Computed values

Al5P3As2 [Imm2]
functional: PET-OMat-S (machine-learned potential)
incompressibility: 76 GPa